First-principles data

indium monoarsenide (InAs) [F-43m], inclusion of four hexagonally stacked layers on (111), for the pair of interfaces, repeat distance 56 Å; r2SCAN (remark: not checked against measurements; a shift away from the gap comes only from the repetition); theoretical BGN: -0.001 eV; valence band maximum relative to that of the perfect crystal: 0.019 eV; conduction-band-edge shift with respect to the defect-free crystal, ΔE$_{CBM}$: 0.020 eV
a-InGaZnO (In:Ga:Zn = 1:1:4), Zn atom (neighbours O at 1.91 and 1.93 Å; H at 1.64 Å; nearest metal Zn at 2.57 Å; 1.64 Å from the defect) at an O vacancy holding one H (charge -1; as H on metal; the missing O was bonded to 4 Zn; nearest metals Zn at 1.1 Å, Zn at 1.6 Å, Zn at 2.2 Å, Zn at 3.2 Å and Zn at 3.3 Å); r2SCAN (remark: not checked against measurements; a learned potential made the glass; metals trap two of the electrons, and in HSE06 such forms are almost never as stable as charge +1; includes a lasting rearrangement of the glass; without the cell's charged background, about 0.2 eV higher per unit of positive charge; with the core hole its sign may differ); initial-state Zn 1s core-level shift (CLS) from the mean Zn binding energy in the defect-free film: 0.98 eV; initial-state contribution to the Zn 1s binding energy shift, referenced to the same atom with no defect present: 1.15 eV
diamond cubic Si [Fd-3m], Co on Si's site, charge +1, no free-carrier scattering, 1e20 defects/cm³; HSE06 (partly with r2SCAN force constants) + T-matrix and Boltzmann transport (remark: the same calculation in r2SCAN missed its lab check on dopants that give free carriers; from a small supercell, whose images affect the defect strongly); lattice thermal conductivity at 300 K with defect scattering from the mass difference only: 127 W/(m K); lattice thermal conductivity at 300 K with defect scattering from force-constant changes only: 114 W/(m K)
reactant complex of the gas-phase reaction Hf(N(CH3)2)3Cp + C6H5OH → Hf(OC6H5)(N(CH3)2)2Cp + HN(CH3)2, singlet; second reactant: a molecular model of a phenolic hydroxyl; surface modeled: an oxidised carbon mask, or a resist; PW6B95-D3(BJ)//ωB97X-D3(BJ) (remark: not checked against measurements); H$_{rel}$ (298 K, separated reactants as zero): -41.6 kJ/mol
isolated neutral He–Al atom pair, lowest state identified, atoms colliding head-on, vs. initial relative kinetic energy; scalar-relativistic ωB97M-V (remark: not checked against measurements); distance of closest approach r$_{0}$ at E = 1 eV: 1.693 Å; distance of closest approach r$_{0}$ at E = 3 eV: 1.319 Å; distance of closest approach r$_{0}$ at E = 10 eV: 1.006 Å; distance of closest approach r$_{0}$ at E = 30 eV: 0.765 Å; distance of closest approach r$_{0}$ at E = 100 eV: 0.515 Å; distance of closest approach r$_{0}$ at E = 300 eV: 0.3011 Å
InGaZnO$_{4}$ (amorphous, low density, 5.24 g/cm³), O atom (bonded to 1 In, 1 Ga and 1 Zn; 2.90 Å from the defect) at an O vacancy holding one H (charge -1; as H on metal; the missing O was bonded to 2 In, 1 Ga and 1 Zn; nearest metals Zn at 1.8 Å, Ga at 1.9 Å, In at 2.0 Å, In at 2.6 Å and In at 3.8 Å); LAK on r2SCAN geometries (remark: such values missed their lab check; a learned potential made the glass; it may ionize in a larger cell; metals trap two of the electrons, and in HSE06 such forms are almost never as stable as charge +1); oxygen-17 quadrupolar coupling C_Q: 5.01 MHz
NiO(acac) adsorbed on Ni(111), acac: acetylacetonate; RPBE//rev-vdW-DF2 (remark: the same calculation in rev-vdW-DF2 missed its lab check); reaction energy to form it from solid nickel and gaseous CH$_{4}$, H$_{2}$O and H$_{2}$: 7.74 eV
CF$_{3}$⁻ formation by electron attachment to gas-phase CF$_{3}$O with loss of a neutral oxygen atom, parent molecule: trifluoromethoxy radical; r2SCAN-D4//ωB97X-D3(BJ) (remark: not checked against measurements); thermochemical threshold at 0 K: 2.73 eV